PBE0-D3(BJ)/SMD//B3LYP-D4 gives F⁻-induced Si-N bond rupture with NH4⁺ present in the Si(CH3)(NH2)2-NHSiH3 cluster model of SiCN in aqueous media (with 3 extra water molecules treated explicitly, 1 mol L⁻¹ preassembled etchant, via an associative pathway) (remark: this method missed its lab check) a Gibbs energy of the fourth transition state relative to the separated reactants (Si-N breaks, 25 °C) of 32.9 kJ/mol and a Gibbs energy of the product complex relative to the separated reactants (25 °C) of -28.0 kJ/mol.
ωB97M-V//ωB97X-D3(BJ) gives the homogeneous gas-phase ligand metathesis IrCl(CO)3 + SiH3N(CH3)2 → Ir(N(CH3)2)(CO)3 + SiH3Cl (remark: not checked against measurements) a reaction enthalpy at 298 K of 61.5 kJ/mol, a Gibbs energy of reaction at 100 °C and 1 bar of 69.7 kJ/mol, a Gibbs energy of reaction at 200 °C and 1 bar of 72.0 kJ/mol, a Gibbs energy of reaction at 300 °C and 1 bar of 74.4 kJ/mol and a Gibbs energy of reaction at 400 °C and 1 bar of 76.8 kJ/mol.
r2SCAN gives W at an Ru site in a-Ru50Ta50 (mean across local environments, one per site) (remark: this method missed its lab check; a learned potential made the glass; only 1 site gave a value; sites were chosen for an easy hop of the host's atom) an activation energy of the vacancy hop relative to Ru's own (barrier difference less binding) of -0.03 eV.
PBEsol gives boron arsenide (BAs) (F-43m, no. 216) (under [100] uniaxial compressive stress) a true compressive stress (at 0.8% compressive strain) of 1.98 GPa, a true compressive stress (at 2% compressive strain) of 4.94 GPa, a true compressive stress (at 4% compressive strain) of 9.71 GPa, a true compressive stress (at 6% compressive strain) of 14.3 GPa, a true compressive stress (at 8% compressive strain) of 18.2 GPa and a true compressive stress (at 10% compressive strain) of 21.3 GPa.
B3LYP-D4/C-PCM predicts that the second intermediate in the aqueous cleavage of the Sn-O bond of SnF3-OSi(OH)3 (a cluster model of a silicate of Sn) by HF (3 further explicit waters, etchant at 1 mol/L, a path on which the metal first binds the new group; at this point: with the bond whole and a new group other than water on the metal) has a Sn-O distance (bond to the leaving group) of 2.123 Å.
r2SCAN+rVV10 predicts that tetragonal (P42/nmc) Hf0.5Zr0.5O2 with Y on 6.25% of the cation sites and Ta on 6.25% of the cation sites (clamped to the polar phase's (001) plane at -2% biaxial strain, in its own lowest orientation, one quasi-random Hf14Zr14Y2Ta2O64 cell) has an effective coordination number of Ta of 4.5 and a mean bond length of Ta of 1.936 Å.
PBEsol predicts that the band of the C-C stretch of CH bonded to two C and Hf (2 modes per cell) at the reacting site after the step O-H* + (O)2Hf(C5H5)(NMe2)* → (O)3Hf(C5H5)* + HNMe2 (earlier: HfCp(NMe2)3 binds at O-H and loses NMe2 as HNMe2, then the grafted group loses NMe2 as HNMe2 to another O-H) on a-SiO2 surface at a coverage of 4.1 OH/nm² (cell area 1.5 nm²) (remark: not checked against measurements; one small patch, and a learned potential made the glass; the product may have lower forms; rough, from few k-points) has an infrared intensity (per cell, summed over both in-plane directions) of 0.4 km/mol.
HSE06 gives Rh on Ga's site in wurtzite GaN (P63mc) (charge +1, spin 1/2, about C1 symmetry, nucleus: Ga with 4 N at 1.93 to 1.97 Å, 3.19 Å from the atom with the most spin) (remark: the isotropic part lacks core polarization) an isotropic ⁶⁹Ga hyperfine coupling a of -23.4 MHz and an axial ⁶⁹Ga hyperfine coupling b (A∥ = a + 2b) of -0.95 MHz.
r2SCAN gives a Ga atom (with a share of the trapped electrons; neighbours O at 1.87, 1.91 and 1.93 Å; nearest metal Zn at 2.51 Å; 1.66 Å from the defect) at an O vacancy (charge 0; the missing O was bonded to 1 Ga and 3 Zn; nearest metals Zn at 1.4 Å, Ga at 1.7 Å, Zn at 1.9 Å, Zn at 2.4 Å and Zn at 3.4 Å) in amorphous Ga-Zn oxide (Ga:Zn = 1:2) (remark: such values missed their lab check; a learned potential made the glass) a quadrupole coupling C_Q of ⁷¹Ga of -15.1 MHz and a field-gradient asymmetry η of 0.52.
HSE06 ΔSCF on r2SCAN+rVV10 geometries predicts that a Ga atom (in C2H6Ga; bonded to 2 C, and to 2 O of the surface) of the adsorbed product of the step O-H* + GaMe3 → O-GaMe2* + CH4 on hydroxylated bixbyite In2O3(111), with 3.4 bridging OH per nm² (coverage 0.56 per nm²) (remark: not checked against measurements; the product may have lower forms) has a core-level Ga 2p3/2 binding-energy shift (relative to Ga bonded to 3 C in gaseous GaMe3) of -2.08 eV.
rev-vdW-DF2 predicts that a bilayer of GaSe-type GaInSe2 (Se-In-Ga-Se from the bottom) on GaSe-type GaInSe2 (Se-Ga-In-Se from the bottom) sliding from AbbA BaaB to AbbA CbbC stacking (site letters run upward through the stack, cations lowercase and anions uppercase) (remark: not checked against measurements) has a lattice constant (fixed at the lone layer's) of 3.904 Å.
r2SCAN+rVV10 gives one triplet O2 molecule in Y2Si2O7 in non-crystalline form (at rest in the lowest-energy site of one cell, centered 2.42 Å from the nearest atom of the pristine glass, shortest O–O contact 2.53 Å) (remark: a learned potential made the glass; the search can miss sites where the gas takes an electron or reacts) a Bader charge of the molecule of -0.10 e, a share of the free molecule's spin that stays on it of 0.95, a bond length in the molecule of 1.229 Å, a largest displacement of an atom of the glass of 0.24 Å and a strain energy of the glass of 0.14 eV.
r2SCAN predicts that Sc on Ce's site next to a vacancy of O in ceria (CeO2) (Fm-3m) (charge +1) has a Bader charge of O (mean over 2 atoms 1.9 Å from the defect's centre) of -1.25 e, a Bader charge of O (one atom 2.0 Å from the defect's centre) of -1.25 e, a Bader charge of O (mean over 3 atoms 2.9 Å from the defect's centre) of -1.21 e, a Bader charge of Ce (mean over 3 atoms 3.1 Å from the defect's centre) of 2.36 e, a Bader charge of O (mean over 4 atoms 3.4 Å from the defect's centre) of -1.22 e and a Bader charge of O (mean over 3 atoms 4.4 Å from the defect's centre) of -1.18 e.
LAK on r2SCAN geometries gives an O atom (bonded to 3 In; to 4 In without the defect; 2.73 Å from the defect) at an O vacancy holding one H (charge -1; as H on metal; the missing O was bonded to 4 In; nearest metals In at 1.7 Å, In at 2.3 Å, In at 2.4 Å, In at 2.7 Å and In at 3.2 Å) in In-Ga-O in the amorphous phase (In:Ga at. ratio 3:1) (remark: such values missed their lab check; a learned potential made the glass; it may ionize in a larger cell; metals trap two of the electrons, and in HSE06 such forms are almost never as stable as charge +1; the sign means little, as η is near 1) a quadrupole coupling C_Q of ¹⁷O of -2.71 MHz.
LAK ΔSCF on r2SCAN geometries gives a Zn atom (with a share of the trapped electrons; neighbours O at 2.02, 2.02 and 2.03 Å; nearest metal Ga at 2.43 Å; 2.66 Å from the defect) at interstitial H (charge -1; as a hydroxyl; nearest metals Ga at 2.3 Å, Ga at 2.4 Å, Ga at 2.6 Å, Zn at 2.7 Å and Ga at 3.1 Å) in Ga-Zn-O in the amorphous phase (Ga:Zn at. ratio 5:1) (remark: not checked against measurements; a learned potential made the glass; metals trap two of the electrons; without the cell's charged background, about 0.2 eV higher per unit of positive charge) a core-level Zn 2p binding-energy shift (relative to its element's mean in the defect-free film) of -0.38 eV.
HSE06 predicts that boron substituting for gallium paired with hydrogen in an interstitial position in ZB gallium arsenide (charge 0, spin 1/2, about C3v symmetry, nucleus: Ga with 4 As at 2.45 Å, 6.59 Å from the atom with the most spin, mean of 3 alike) (remark: the isotropic part lacks core polarization) has a principal ⁶⁹Ga hyperfine value (smallest in size) of 23.5 MHz, a principal ⁶⁹Ga hyperfine value (middle in size) of 23.8 MHz and a principal ⁶⁹Ga hyperfine value (largest in size) of 27.1 MHz.
HISS predicts that interstitial H near the interface of SiO2 on the polar faces of 4H-SiC (model 3) (1.4 Å into the amorphous SiO2 from interface 1, the Si face, (0001), of 4H-SiC against SiO2, bonded to 1 C at charge +1, bonded to 1 C at charge -1) (remark: one site in one model; shallow levels aren't counted; its rebonding leaves an atom further out short of a bond) has a stable charge with the Fermi level at the VBM of 4H-SiC of 1 e and a stable charge with the Fermi level at the CBM of 4H-SiC of -1 e.
PBEsol ΔSCF on r2SCAN geometries predicts that an Al atom (bonded to 1 O at 1.90 Å and 5 Ti at 2.76 to 3.14 Å; 2.7 Å from the defect's centre; in the electrode's outer plane) at a Ti vacancy (in the electrode's outer plane) in a stack of m-phase HfO2(001) contacted on both sides by Ti3AlC(001) (remark: atoms' shifts narrowly missed their lab check; one small model of the interface; atoms move off their sites; the stack's own moments are left out; the frozen core made Al's shifts 12% off in test molecules) has a core-level Al 2p binding-energy shift (relative to the same atom without the defect) of 0.64 eV, an initial-state part of the Al 2p shift (relative to the same atom without the defect) of 0.53 eV and a final-state (screening) part of the Al 2p shift (relative to the same atom without the defect) of 0.11 eV.
rev-vdW-DF2//r2SCAN+rVV10 predicts that the etch step (*N)2(*NH)SiCl + HF(g) + H2O(g) → (*N)2(*NH)SiF + HCl(g) + H2O(g) (HF replacing Cl, with H2O as the proton's relay) on β-Si3N4(0001) at surface densities of 6.0 Cl nm⁻² and 6.0 NH nm⁻² (1.50 nm² surface cell) (remark: not checked against measurements) has a co-adsorption energy of both molecules before reaction (negative if bound) of -0.65 eV, a reaction energy (from the separated reactants to the separated products) of -0.54 eV, a reaction energy (from the separated reactants to the adsorbed products, before desorption) of -1.18 eV and a desorption energy of both gaseous products of 0.64 eV.
r2SCAN ΔSCF on r2SCAN+rVV10 geometries predicts that a C atom (in C4H12NSi; bonded to 3 H and C; one of 3 alike) of the adsorbed product of the step SiH2(NHtBu)2 → SiH2(NHtBu)* + NHtBu* on bare TiN(100) (coverage 0.86 per nm²) (remark: not checked against measurements; the program warned about the relaxation's electronic state; the product may have lower forms) has an initial-state part of the C 1s shift (relative to C bonded to 3 H and C in gaseous SiH2(NHtBu)2, after adding the adsorbate-free surface's work function) of 0.57 eV.
HSE06 gives nitrogen in an interstitial position in ferroelectric strontium bismuth tantalate (remark: a lower state may be missing; the host's gap is unsure; this method missed its lab check) a transition level above valence band (+3/0) of 2.23 eV, a transition level below conduction band (+3/0) of 1.53 eV, a transition level above valence band (0/-1) of 2.23 eV, a transition level below conduction band (0/-1) of 1.52 eV, a transition level above valence band (-1/-3) of 3.37 eV and a transition level below conduction band (-1/-3) of 0.39 eV.
r2SCAN+rVV10 predicts that a gain peak (mostly the antisymmetric C-H stretch of CH2 bonded to two C) in the infrared difference spectrum (after less before, reacting groups only, field normal to the surface, 20 cm-1 line width) of the step O-H* + Si(nPr)Cl3 → O-Si(nPr)Cl2* + HCl on hydroxylated α-Al2O3(0001), with 15.3 bridging OH per nm² (1.4 nm² cell) (remark: such values missed their lab check in r2SCAN+rVV10; the product may have lower forms) has a harmonic wavenumber of 3085 cm-1.
rev-vdW-DF2 gives cyclo[C(CHC)CCCHCH] on O-precovered Ru(10-15) (8.9 O per nm²) (surface cell area 1.35 nm²) (remark: this method missed its lab check on clean surfaces; the layer rearranges into a higher form than its reference, and a lower one may exist; the search may have missed a lower arrangement of the layer) a formation energy (against CH4(g) and H2(g)) of 8.38 eV and a change in adsorption energy from the clean surface (positive if weaker) of 1.82 eV.
rev-vdW-DF2//r2SCAN+rVV10 gives the ligand transfer F* + AlCl(CH3)2 → Cl* + AlF(CH3)2, which hands Cl to a top La atom (originally bonded to 9 F; already with 1 Cl in place of as many F) on LaF3(0001) slab (1.33 nm² surface cell) (remark: not checked against measurements) an energy of the most strongly bound state found (relative to the separated reactants) of -1.96 eV.